| Crystal | Symmetry | System | Theory | Remark | Result |
|---|---|---|---|---|---|
| CdGeCl6 | - | ultrathin sheet | optB88-vdW | - | effective mass of electrons 4.45 m_0 |
| (10-10) Sc2AlN3 surface | P-3m1, #164 | 5.4 Å thick layer | DFT-LDA | - | E_vac − E_VBM 5.1 eV |
| Sc3InN4 | C2/m, #12 | neutral N vacancy (V_N) (next to 6 Sc), cell size N_atoms = 32 | DFT (PBE) | - | mean outward relaxation of the nearest neighbours around the defect 0.088 Å; maximum host-atom displacement 0.098 Å |
| SnSi2Ge3 | Cmc2_1, #36 | - | PET-OMat-S (machine-learned potential) | - | modulus of rigidity (Hill average) 43.33 GPa; Hill-averaged Young's modulus 105.3 GPa; highest zone-center phonon frequency of the computed cell 389.7 1/cm; formation energy referenced to the P63mc phases of SiGe and SnGe 11.85 meV atom⁻¹ |
| W2Mo2S5Se3 | - | I dopant on a Se site (I_Se) (site 2 of 3) in a sheet, 16.7% I doping | DFT-LDA | doubtful | E_vac − E_VBM 4.1 eV |
| (001) Ta2NbGe3Si3 surface | C2, #5 | 13.3 Å thick layer | DFT (PBEsol) | - | calculated bandgap 0.0 eV |
| TaNbMoWAs8 | Cm, #8 | - | DFT (r2SCAN) | - | mean interatomic distance between tungsten and its 11 nearest neighbouring atoms 2.820 Å; mean interatomic distance between molybdenum and its 11 nearest neighbouring atoms 2.826 Å |
| LaLuO3 | P3m1, #156 | - | DFT (PBE) | - | unit cell dimension a 3.764 Å; cell parameter along the c axis 5.997 Å |